compound  space group  system  method  remark  result  experiment
ordered Mg0.2Hg0.8S  P3m1  uniaxially strained by -2% along [1-100]  hybrid DFT (HSE06)  -  calculated E_g^dir 0.702 eV  -
C18H12N4  P-1  (001)-plane biaxial strain: -1.5%  rVV10  doubtful  CBM effective mass 1.32 m0  -
Ta3TeSeS4  -  isolated sheet  DFT-PBEsol  doubtful  work function φ 4.66 eV  -
ordered Al0.5In0.5SiTe3  P312  -  r2SCAN+D3(BJ)  -  Voigt–Reuss–Hill shear modulus 16.91 GPa; Hill Young's modulus E_H 42.26 GPa; single-crystal elastic constant C11 92.81 GPa; single-crystal elastic constant C12 27.96 GPa; single-crystal elastic constant C13 7.87 GPa  -
NbMo  Pm-3m  uniaxially strained by -3% along [110], zero transverse strain  DFT-PBEsol  doubtful: differences from other cells or methods may come from unequal k-meshes, smearings or other settings  lowest ω_opt(Γ) (< 0 if imaginary) 263.6 cm-1  -
TaCr8  I4/mmm  -  DFT (r2SCAN)  -  ΔH_f 0.29 eV/atom  -
Mg2SbN3  C2/c  -  SevenNet-l3i5 (machine-learned potential)  -  cell volume per atom 13.2 Å^3/atom  -
Mn2Co21B6  Fm-3m  -  PBEsol+DMFT  -  largest persistent d-electron local moment in the paramagnet 3.403 Bohr magnetons; largest equal-time local magnetic moment of any d shell 3.616 Bohr magnetons  -
SnPbGe4Si10  Amm2  -  GW (G₀W₀@r2SCAN)  -  calculated E_g^dir 1.015 eV  -
PtRhNiAl3  P4mm  uniaxially strained by -1.2% along [110]  DFT (r2SCAN)  -  near-Fermi-level density of states (DOS, window half-width ≈ 0.2 eV) 0.317 states/eV per atom; strain energy E_s 0.974 meV atom⁻¹; tension-positive uniaxial stress -1.945 GPa  -
Hf2NbSn  Cmcm  -  DFT (r2SCAN)  -  near-Fermi-level density of states (DOS, window half-width ≈ 0.2 eV) 0.723 states/eV per atom; Voigt–Reuss–Hill shear modulus 54.02 GPa; Hill Young's modulus E_H 142.8 GPa; Poisson's ratio ν_H in the Hill approximation 0.322; speed of sound (longitudinal, polycrystalline) 4.226 km s⁻¹; polycrystalline transverse sound velocity 2.167 km s⁻¹  -
Pt4S6SeTe  P3m1  -  r2SCAN+rVV10  -  ΔH_f -0.45 eV/atom  -
ordered Cu2HgSi0.5Ge0.5S2Se2  P1  (010)-plane biaxial strain: -0.8%  hybrid DFT (HSE06)  -  calculated band-gap energy 1.12 eV  -
cinnabar (HgS)  P3221  (11-20)-plane biaxial strain: +0.75%  r2SCAN+D3(BJ)  doubtful: two programs disagree under rev-vdW-DF2  calculated band-gap energy 1.70 eV  unstrained HgS (α (cinnabar), P3121): band gap 2.03 eV (298 K, direct)
Hf3CdHg2Ga6  C2/m  at 9 GPa  DFT (r2SCAN)  -  longest center-to-vertex distance in the Hg coordination polyhedron 2.946 Å; relative volume change -6.767 %  -
ordered Mg0.25Hg0.75S  R3m  -  evGW0@r2SCAN  -  calculated band-gap energy 0.82 eV  -
CuV3O8  C2/m  (010)-plane biaxial strain: +1%  hybrid DFT (HSE06)  doubtful  maximum site-projected spin moment 0.957 Bohr magnetons  -
Ga2B2N3As  Imm2  in the Al2B2N3As lattice  DFT (r2SCAN)  -  calculated E_g^dir 2.023 eV  -
Fe2AsI  R3m  -  MACE-MPA-0 (machine-learned potential)  -  Voigt–Reuss–Hill shear modulus 10.51 GPa; Hill Young's modulus E_H 28.78 GPa; single-crystal elastic constant C11 59.46 GPa; single-crystal elastic constant C12 37.23 GPa; single-crystal elastic constant C13 14.88 GPa; single-crystal elastic constant C33 76.93 GPa  -
Sc2NO  R-3m  -  SevenNet-l3i5 (machine-learned potential)  -  single-crystal elastic constant C44 103.8 GPa; Poisson's ratio ν_H in the Hill approximation 0.257; speed of sound (longitudinal, polycrystalline) 8.313 km s⁻¹; polycrystalline transverse sound velocity 4.755 km s⁻¹; Debye characteristic temperature from elastic data 700.9 K  -
Pt5NiZn4  P4/mmm  -  MACE-MPA-0 (machine-learned potential)  -  lowest ω_opt(Γ) (< 0 if imaginary) 48.38 cm-1  -
C10H4N4S4  P21/c  -  r2SCAN+rVV10  doubtful  hole conductivity effective mass (directional harmonic mean) 1.108 m0  -
LuHO2  P21/m  in the DyHO2 lattice  HSE06+BSE  -  refractive index at 589 nm including excitonic effects 1.954  -
RhNiAg2Al4  Imm2  -  hybrid DFT (HSE06)  doubtful: it includes the strain energy of another functional's geometry  ΔH_f -0.49 eV/atom  -
BaScSnF  P4/nmm  -  vdW-DF3-opt2  without LO-TO splitting  highest-frequency Γ mode without LO–TO splitting 224 cm-1  -
Ti3MoCN  Amm2  -  MACE-MPA-0 (machine-learned potential)  without LO-TO splitting  highest-frequency Γ mode without LO–TO splitting 600 cm-1  -
Al4SbSe3  I4/mmm  -  DFT (r2SCAN)  -  near-Fermi-level density of states (DOS, window half-width ≈ 0.2 eV) 0.345 states/eV per atom  -
Pb3Mg3S2Se4  P-3m1  -  hybrid DFT (HSE06)  -  calculated E_g^dir 1.349 eV  -
Zr4GeC2Se  P-6m2  -  hybrid DFT (HSE06)  -  cell volume per atom 16.3 Å^3/atom  -
Y2ZrN3  P-3m1  -  AM05  -  calculated band-gap energy 0.00 eV  -
Lu3NbO7  Pnma  -  MACE-MPA-0 (machine-learned potential)  -  K_0 140 GPa  -
wurtzite MgTe  -  uniaxially strained by -1.5% along [11-20]  hybrid DFT (HSE06)  -  mean strain normal to the load axis 0.493 %  -